According to r²SCAN, V$_{2}$MoO$_{8}$ [Cmm2] has a longest distance from V to its first shell of neighbours of 2.007 Å.

According to rVV10, ZrVS$_{3}$Se [Pm] (+1.5% uniaxial strain parallel to [010]) has a longest distance from V to its first shell of neighbours of 2.526 Å and a mean transverse strain of -0.388 %.

According to r²SCAN, V5Ir [Cmmm] has a longest distance from V to its first shell of neighbours of 3.033 Å.

At the r²SCAN level, Ru$_{2}$TaVO$_{8}$ [Imm2] shows a longest distance from V to its first shell of neighbours of 2.019 Å.